We ran DFT (r2SCAN) on HfNiPtZn (I-4m2) and found that its elastic constant C$_{11}$ is 202 GPa, its elastic constant C$_{12}$ is 171 GPa, its elastic constant C$_{13}$ is 162 GPa, its elastic constant C$_{33}$ is 268 GPa, its elastic constant C$_{44}$ is 82.7 GPa and its elastic constant C$_{66}$ is 99.8 GPa. We ran DFT (r2SCAN) on PtAu2Sn4 (C2/m) and found that its elastic constant C$_{46}$ is 19.8 GPa. When CaS$_2$O$_3$·6H$_2$O (P$\bar{1}$) is calculated with r²SCAN+rVV10, the elastic constant C$_{44}$ is 18.9 GPa, the elastic constant C$_{55}$ is 12.5 GPa, the elastic constant C$_{66}$ is 17.3 GPa, the elastic constant C$_{14}$ is 2.5 GPa, the elastic constant C$_{15}$ is 0.2 GPa and the elastic constant C$_{16}$ is 3.0 GPa. We ran DFT (r2SCAN) on Y(SeO$_3$)F (P2$_1$/m) (remark: elastically unstable) and found that its elastic constant C$_{11}$ is 167 GPa, its elastic constant C$_{12}$ is 14.0 GPa, its elastic constant C$_{13}$ is 24.5 GPa, its elastic constant C$_{22}$ is 180 GPa, its elastic constant C$_{23}$ is 34.6 GPa and its elastic constant C$_{33}$ is 137 GPa. When LaTa$_6$Sn$_6$ (P6/mmm) is calculated with DFT (r2SCAN), the elastic constant C$_{11}$ is 269 GPa, the elastic constant C$_{12}$ is 85.9 GPa, the elastic constant C$_{13}$ is 66.6 GPa, the elastic constant C$_{33}$ is 268 GPa and the elastic constant C$_{44}$ is 82.2 GPa. We ran r²SCAN+rVV10 on SrSnTeSe (Pmm2) and found that its elastic constant C$_{11}$ is 64.4 GPa, its elastic constant C$_{12}$ is 10.5 GPa, its elastic constant C$_{13}$ is 33.1 GPa, its elastic constant C$_{22}$ is 108 GPa, its elastic constant C$_{23}$ is 7.7 GPa and its elastic constant C$_{33}$ is 52.3 GPa. When Pd$_6$Ge$_2$As (P$\bar{6}$2m) is calculated with DFT (r2SCAN), the elastic constant C$_{11}$ is 217 GPa, the elastic constant C$_{12}$ is 145 GPa, the elastic constant C$_{13}$ is 151 GPa, the elastic constant C$_{33}$ is 161 GPa and the elastic constant C$_{44}$ is 73.5 GPa. When CuMgO2 (P21/m) is calculated with DFT (r2SCAN), the elastic constant C$_{44}$ is 82.3 GPa, the elastic constant C$_{55}$ is 74.4 GPa, the elastic constant C$_{66}$ is 85.2 GPa, the elastic constant C$_{15}$ is -57.1 GPa, the elastic constant C$_{25}$ is -29.5 GPa and the elastic constant C$_{35}$ is -83.2 GPa.